DFT results

Task: estimate the r2SCAN result for Sc4IrZn3 in P4/mmm.
Answer: E_f -0.62 eV/atom

Q: What does AM05 give for BaCa3CdTe5 in Cm (remark: doubtful: it includes the strain energy of another functional's geometry)?
A: The E_f is -1.33 eV/atom.

Q: What does HSE06+D3(BJ) give for Ta2CSe2 in R-3m?
A: The E_f is -0.94 eV/atom.

Q: What does WC give for ordered ZnAl1.5In0.5O4 in R-3m (remark: doubtful: it includes the strain energy of another functional's geometry)?
A: The E_f is -2.36 eV/atom.

Task: estimate the r²SCAN+SOC result for Ta5NbN6 in P-6.
Answer: E_f -1.35 eV/atom

Q: What does PBEsol give for CsAu in Cmcm?
A: The E_f is -0.22 eV/atom.

Q: What does PBEsol give for Sr2Sn4Te5S in C2/m?
A: The E_f is -0.77 eV/atom.

Q: What does r2SCAN give for Mn2Pb in P63/mmc (remark: doubtful)?
A: The E_f is 0.21 eV/atom.

Q: What does HSE06 give for YHf2Al6 in P6/mmm?
A: The E_f is -0.43 eV/atom.

Q: What does r2SCAN give for Rh2Cd3In in Fmmm?
A: The E_f is -0.29 eV/atom.

Q: What does r²SCAN+D3(BJ) give for ordered CsLiCdSe1.5S0.5 in C2?
A: The E_f is -1.27 eV/atom.

Q: What does r²SCAN+SOC give for Ti3TaSn2 in P-3m1?
A: The E_f is -0.33 eV/atom.